r²SCAN+rVV10 predicts that orthorhombic CCoY<sub>2</sub> (Immm, no. 71) has a bare plasma frequency ω<sub>pl</sub> of 2.61 eV, a square root of the mean-square Fermi velocity of 2.97 ×10⁵ m/s, a product of electrical resistivity ρ and carrier mean free path λ of 23.4 ×10⁻¹⁶ Ω m², a ħω_p,min of 1.14 eV, a max. plasma freq. of 3.96 eV and a ρλ along the most favorable axis of 10.7 ×10⁻¹⁶ Ω m².
DFT (r2SCAN) predicts that cubic ordered NbW<sub>0.5</sub>Mo<sub>0.5</sub> (F-43m, no. 216) has a bare plasma frequency ω<sub>pl</sub> of 8.13 eV, a square root of the mean-square Fermi velocity of 8.65 ×10⁵ m/s and a product of electrical resistivity ρ and carrier mean free path λ of 6.73 ×10⁻¹⁶ Ω m².
DFT (r2SCAN) predicts that Zr4BiAs2P (P-6m2) has a bare plasma frequency ω<sub>pl</sub> of 2.49 eV, a square root of the mean-square Fermi velocity of 4.53 ×10⁵ m/s, a product of electrical resistivity ρ and carrier mean free path λ of 38.2 ×10⁻¹⁶ Ω m², a ħω_p,min of 1.90 eV, a max. plasma freq. of 2.74 eV and a ρλ along the most favorable axis of 31.8 ×10⁻¹⁶ Ω m².
DFT (r2SCAN) predicts that tetragonal GeNi<sub>3</sub> (I4/mmm, no. 139) has a bare plasma frequency ω<sub>pl</sub> of 5.27 eV, a square root of the mean-square Fermi velocity of 4.73 ×10⁵ m/s, a product of electrical resistivity ρ and carrier mean free path λ of 8.68 ×10⁻¹⁶ Ω m², a ħω_p,min of 4.46 eV, a max. plasma freq. of 6.59 eV and a ρλ along the most favorable axis of 5.58 ×10⁻¹⁶ Ω m².